Relaxed structures from a DFT study of one impact of a neutral 50 eV Ar atom on amorphous SiO2 with 1.4 free OH per nm²; on a line that passes 1.36 Å from O 3.6 Å below the top and 1.60 Å from O 4.2 Å below the top

They can include metastable forms, forms that only their symmetry keeps from distorting, and reference structures, such as a clean host or a free molecule. Many lattices were held, and may come from another functional. Learned potentials proposed many of the starting structures, and made any amorphous part.

A slab after an impact (1 Ar, 16 H, 116 O and 58 Si atoms), relaxed in r2SCAN with the first 38 atoms held:
191
Lattice="11.8639 12.0409 0 -12.2324 12.0409 0 0 0 24" pbc="T T F"
H -5.553 8.504 2
H 6.495 8.504 2
H 1.397 2.37 2.221
H -0.609 11.547 2.235
H 1.212 14.411 2.221
H -6.341 16.294 2.189
H 5.707 16.294 2.189
H -0.793 23.588 2.235
O 0.269 11.59 2.618
O 0.085 23.631 2.618
O 0.771 2.226 2.933
O 0.587 14.267 2.933
O -4.071 15.686 3.092
O 7.977 15.686 3.092
H -1.415 4.226 3.212
H -1.599 16.267 3.212
Si -5.477 8.685 3.449
Si 6.571 8.685 3.449
Si -5.627 15.999 3.436
Si 6.421 15.999 3.436
O -4.856 10.182 3.744
O 7.192 10.182 3.744
Si -11.461 12.805 3.654
Si 0.587 12.805 3.654
H 2.94 4.14 3.884
H 2.756 16.181 3.884
Si -2.604 3.98 4.027
Si -2.789 16.021 4.027
O -4.499 7.546 4.092
O -6.972 8.57 4.086
O 5.076 8.57 4.086
O -6.291 14.709 4.147
O 5.757 14.709 4.147
O -4.683 19.587 4.092
O -9.996 12.446 4.21
O 2.052 12.446 4.21
O -5.744 17.223 4.481
O 6.304 17.223 4.481
O -0.423 0.774 4.746
O 8.826 12.136 4.655
O -0.626 12.788 4.669
O -2.987 5.35 4.831
O -3.191 12.122 4.753
O -3.18 17.41 4.838
O -2.517 14.665 4.852
Si -4.408 6.199 5.028
O -8.18 10.814 5.046
O 3.875 10.814 4.981
Si -4.581 18.235 5.031
Si -4.187 10.875 5.076
Si 7.823 10.861 5.057
O -2.201 2.743 5.189
Si 2.899 4.32 5.318
Si -7.799 9.269 5.312
Si 4.199 9.272 5.287
Si 9.977 13.04 5.293
Si -2.051 13.177 5.256
Si 2.55 16.377 5.322
Si 3.073 12.141 5.448
O 2.683 5.897 5.454
O 2.784 8.478 5.494
Si -8.984 12.155 5.455
O 2.487 17.977 5.455
O 4.206 13.3 5.641
Si -6.963 14.643 5.628
Si 4.988 14.706 5.594
O 2.661 20.534 5.595
O -7.863 13.3 5.696
O -3.328 9.769 5.938
O 8.701 9.816 5.95
O 3.951 15.88 5.928
O 6.624 11.322 6.006
O -5.412 11.454 6.009
O -7.919 15.907 5.959
O 1.712 3.478 6.081
O 1.372 15.649 6.202
Si 2.529 7.171 6.42
Si 2.432 19.198 6.492
O -4.598 6.434 6.604
O -6.848 9.107 6.626
O 6.146 15.177 6.621
O -4.789 18.558 6.611
O 5.042 9.142 6.672
O -5.792 14.788 6.724
O 2.236 11.937 6.823
O -9.916 12.035 6.786
O -1.681 13.204 6.821
O 10.103 13.193 6.904
Si -1.865 2.775 7.029
O 1.055 7.017 7.112
O 1.001 19.087 7.264
O -0.47 3.388 7.442
O 7.55 13.205 7.355
O -3.152 15.335 7.398
Si 8.98 9.74 7.542
Si 6.657 11.858 7.549
O -3.192 3.438 7.589
Si 1.185 3.422 7.623
O 3.644 7.172 7.603
Si -3.18 9.616 7.565
Si -5.177 11.719 7.603
O -4.178 12.992 7.62
O 3.634 19.178 7.609
Si -4.553 14.576 7.715
Si 7.188 14.717 7.725
Si 1.056 15.45 7.809
O -1.7 22.125 7.753
Si -1.866 14.416 7.868
Si -7.196 8.338 8.025
O -0.557 15.341 7.987
Si -4.44 6.97 8.144
O -3.24 8.073 8.051
Si 4.678 8.36 8.06
O -1.835 10.344 8.066
Si -4.751 19.128 8.141
O -4.49 10.366 8.169
O -3.697 20.384 8.173
O 8.085 10.98 8.315
Si 1.759 12.42 8.315
Si -10.375 12.479 8.286
O 1.774 2.09 8.36
O 1.54 4.788 8.427
O 5.404 11.882 8.407
O 1.762 14.078 8.363
Si 0.951 6.335 8.597
O 6.026 7.632 8.595
O -5.834 7.688 8.605
O 0.217 11.945 8.596
O -11.91 12.016 8.583
O -6.376 12.185 8.61
O 1.492 16.841 8.591
Si 0.918 18.377 8.741
O -7.876 9.439 9.012
Si -0.928 22.775 9.035
O 4.04 9.333 9.149
O -4.072 5.773 9.172
O -0.532 6.183 9.243
Si -0.835 10.889 9.237
O 6.603 14.914 9.184
O -4.939 15.011 9.205
O -4.274 18.03 9.231
O -9.354 11.753 9.33
O -2.238 13.742 9.278
O 2.676 11.703 9.422
O -0.582 18.339 9.369
O 1.717 7.392 9.581
O 0.085 21.665 9.581
O 1.72 19.44 9.716
O -0.013 9.61 9.772
Si 8.528 11.666 9.939
O 10.078 11.153 10.035
O 8.559 13.299 9.968
Si -8.514 10.529 10.05
Si 3.492 10.492 10.177
O -4.403 11.904 10.25
Si -6.035 12.276 10.245
Si -2.956 12.729 10.339
O -1.782 11.582 10.424
Si 1.048 8.607 10.494
Si 7.359 14.334 10.519
Si 1.007 20.691 10.5
Si -3.763 5.342 10.739
O -7.232 11.279 10.817
Si -4.748 14.794 10.802
Si -0.733 6.274 10.89
O 7.389 11.074 10.852
Si -4.03 17.852 10.851
O 2.285 9.572 10.983
O -9.616 9.669 10.967
O 4.673 11.145 11.034
O -6.046 13.739 11.021
O 8.076 15.749 11.018
Si -0.866 18.492 10.989
O -2.327 6.038 11.136
O -2.461 18.201 11.185
O -4.537 16.334 11.32
O 0 7.673 11.418
O 6.354 13.443 11.386
O -3.465 13.923 11.375
O -0.144 19.935 11.427
O 0.048 5.024 11.592
O -4.939 6.033 11.622
H 6.418 6.916 11.719
O -4.849 18.942 11.712
Ar 0.894 1.186 11.812
Si 6.078 11.759 11.77
O -0.032 17.4 11.848
H -0.424 16.526 11.982
H 0.786 5.252 12.173
H -5.353 5.496 12.311
O 6.147 11.476 13.266
